Simulation summary

r²SCAN gives B4Mg10O20SnTi in C2/m, No. 12 an energy offset between the first and second valence bands of 0.00 eV. r²SCAN predicts that MgScSe2 in P-3m1, No. 164 has a D(EF) of 0.35 per eV per atom. r²SCAN gives GaRhSr in Pnma, No. 62 an EFG Vzz (Ga) of 3.94 ×10²¹ V/m², a quadrupole asymmetry parameter for gallium of 0.91, an absolute value of the nuclear quadrupole coupling constant of gallium of 16.3 MHz and a max. NQR freq. (Ga) of 9.20 MHz. r²SCAN predicts that Ti2CrPt2CuAl2 in P-4m2 has an EFG Vzz (Ti) of -1.70 ×10²¹ V/m², a quadrupole asymmetry parameter for titanium of 0.89, an absolute value of the nuclear quadrupole coupling constant of titanium of 10.2 MHz, a max. NQR freq. (Ti) of 2.00 MHz, an EFG Vzz (Cr) of -1.33 ×10²¹ V/m² and a quadrupole asymmetry parameter for chromium of 0.00. r²SCAN gives Mg5Sc in P4/mmm, No. 123 a D(EF) of 0.47 per eV per atom. r²SCAN+rVV10 predicts that C6H3N3O9 in P21, No. 4 has a conduction-band effective mass of 9.00 m0. r²SCAN gives Mn5Ru6Si in Immm a plasma frequency of 2.38 eV, a root-mean-square Fermi velocity of 2.23 ×10⁵ m/s, a resistivity–mean free path product (ρλ) of 20.6 ×10⁻¹⁶ Ω m², a minimum unscreened plasma frequency of 1.89 eV, an ωp,max of 3.04 eV and a ρλ along the most favorable axis of 13.2 ×10⁻¹⁶ Ω m². r²SCAN+rVV10 predicts that RbYbInSe3 in Cmcm has a magnetic moment of 0.02 Bohr magnetons per atom. r²SCAN predicts that Ba8Pd5Pt in I-4 has a theoretical energy gap including spin-orbit interaction of 0.00 eV. r²SCAN+rVV10 gives KInAl2Cl8 in R-3 a formation energy from the elements of -1.83 eV atom⁻¹. r²SCAN gives Ba2PPt6Sb in C2/m, No. 12 a σ_abs/V for a small spherical nanoparticle in water at λ = 400–700 nm of 19 μm²/μm³ and a σ_abs/V for a small spherical nanoparticle in water at λ = 700–1350 nm of 6.1 μm²/μm³. r²SCAN predicts that MgRh2In in Fm-3m has a D(EF) of 0.32 per eV per atom. r²SCAN predicts that ordered Ba1.5Sr1.5Pd2 in Amm2, No. 38 has a plasma frequency of 1.40 eV, a root-mean-square Fermi velocity of 2.96 ×10⁵ m/s, a resistivity–mean free path product (ρλ) of 77.5 ×10⁻¹⁶ Ω m², a minimum unscreened plasma frequency of 1.38 eV, an ωp,max of 1.43 eV and a ρλ along the most favorable axis of 74.0 ×10⁻¹⁶ Ω m². r²SCAN predicts that Nb2O2F3 in C2/c has an E_above_hull of 0.0 meV per atom, an E_coh per atom of 6.06 eV atom⁻¹ and a density of 5.05 g/cm^3. r²SCAN predicts that La2Pd4SnZn3 in P-4m2, No. 115 has a number of 5d electrons per lanthanum atom in filled states of 2.1, an occupied La 5d band centre relative to EF of -2.39 eV, a number of 4f electrons per lanthanum atom in filled states of 0.2, an occupied La 4f band centre relative to EF of -1.83 eV, a number of 4d electrons per palladium atom in filled states of 9.4 and an occupied Pd 4d band centre relative to EF of -3.21 eV. r²SCAN predicts that AsBiSc2 in P63/mmc, No. 194 has a cell volume per atom of 23.8 Å^3/atom. r²SCAN gives Cl3Na2O12Te4Y3 in C2/c, No. 15 a conduction-band effective mass of 1.60 m0. r²SCAN predicts that GaRh2SiSr in P4/nmm, No. 129 has a σ_abs/V for a small spherical nanoparticle in water at λ = 400–700 nm of 21 μm²/μm³ and a σ_abs/V for a small spherical nanoparticle in water at λ = 700–1350 nm of 4.7 μm²/μm³. r²SCAN predicts that Au2GeLaZn in I-4m2, No. 119 has a Fermi-level DOS including spin-orbit effects of 0.41 per eV per atom. r²SCAN gives Rh9Sr2Y in R-3m, No. 166 (remark: metallic, and in good metals electrons carry most of the heat) a ratio of bulk to shear moduli (K/G) of 2.87, a longitudinal elastic wave velocity (vl) of 4.76 km/s, a transverse elastic wave velocity vt of 2.32 km/s, an average sound velocity of 2.61 km/s, a TD of 297 K and a minimum lattice thermal conductivity of 0.77 W m⁻¹ K⁻¹. r²SCAN predicts that CdCsCuF6 in Imma, No. 74 has a formation energy from the elements of -2.31 eV atom⁻¹. r²SCAN+rVV10 gives InS3Sb in C2/m, No. 12 an intralayer electron effective mass of 0.40 m0, an electron DOS mass mde of 0.97 m0, an effective density of states in the conduction band at room temperature of 2.4e+19 cm^-3, a CB1–CB2 separation of 0.00 eV, a hole effective mass of 0.88 m0 and an in-plane hole effective mass m*h,∥ of 0.76 m0. r²SCAN predicts that LaMg5Ni in Cmcm has a real part of the dielectric constant at a wavelength of 633 nm of -11 and an imaginary permittivity ε″ at 633 nm of 22. r²SCAN gives BaMo2O12P2 in P21/c, No. 14 an absolute value of the nuclear quadrupole coupling constant of molybdenum of 5.24 MHz, a max. NQR freq. (Mo) of 1.44 MHz, an EFG Vzz (P) of -1.81 ×10²¹ V/m² and a quadrupole asymmetry parameter for phosphorus of 0.78. HSE06 gives Ba2KO6Pu in P21/c, No. 14 a theoretical min. direct gap of 3.51 eV. r²SCAN gives Ag2O11Ta4 in R-3c, No. 167 a number of 4d electrons per silver atom in filled states of 9.9, a barycentre of the filled part of the Ag 4d band referenced to the valence band edge Ev of -1.10 eV, a number of 5d electrons per tantalum atom in filled states of 2.3, a barycentre of the filled part of the Ta 5d band referenced to the valence band edge Ev of -4.48 eV, a number of 2p electrons per oxygen atom in filled states of 4.9 and a barycentre of the filled part of the O 2p band referenced to the valence band edge Ev of -3.10 eV. HSE06 predicts that Rb6O2Se in P31m has a theoretical min. direct gap of 2.49 eV and a theoretical energy gap including spin-orbit interaction of 2.34 eV. r²SCAN+rVV10 predicts that Br6LiOsRb in P312, No. 149 has a theoretical min. direct gap of 0.43 eV and a theoretical energy gap including spin-orbit interaction of 0.26 eV. r²SCAN predicts that ordered Hf0.6Zr0.4 in Cmcm, No. 63 has an imaginary part of the interband dielectric function at 0.5 eV of 22, an imaginary part of the interband dielectric function at 0.75 eV of 43, an imaginary part of the interband dielectric function at 1 eV of 43, an imaginary part of the interband dielectric function at 1.25 eV of 31, an imaginary part of the interband dielectric function at 1.5 eV of 32 and an imaginary part of the interband dielectric function at 2 eV of 27. r²SCAN gives Pt3Rh3W2 in Pm, No. 6 an imaginary part of the interband dielectric function at 0.5 eV of 83, an imaginary part of the interband dielectric function at 0.75 eV of 52, an imaginary part of the interband dielectric function at 1 eV of 44, an imaginary part of the interband dielectric function at 1.25 eV of 37, an imaginary part of the interband dielectric function at 1.5 eV of 39 and an imaginary part of the interband dielectric function at 2 eV of 38. r²SCAN+rVV10 gives ThBr3Cl in C2/m a valence-band density-of-states effective mass of 1.7 m0, an effective valence band density of states (300 K) of 5.4e+19 cm^-3 and an energy offset between the first and second valence bands of 0.21 eV. r²SCAN predicts that Ca2Ir3Ge5 in Ibam has an average Bader volume of Ca of 13.1 Å3, an average Bader volume of Ir of 23.1 Å3 and an average Bader volume of Ge of 17.1 Å3.